{"formula": "L12 titanium trialuminide", "sg": "Pm-3m", "xc": "HSEsol", "V/N [A^3/atom]": 15.2}
{"formula": "Co1 Fe1 Ru4 Sc6", "sg": "Pmmm", "case": "(1,1) superlattice", "xc": "HISS", "magnetization M [μB/atom]": 0.24}
{"formula": "Si1 Zn2", "sg": "Fm-3m", "xc": "LDA (VWN)", "average DOS within approximately ±0.4 eV of the Fermi level [states/eV per atom]": 0.234}
{"formula": "ordered YSn0.5Ge0.5", "sg": "Amm2", "case": "(1,1) superlattice", "xc": "HSE06 hybrid DFT", "average DOS within approximately ±0.4 eV of the Fermi level [states/eV per atom]": 0.414}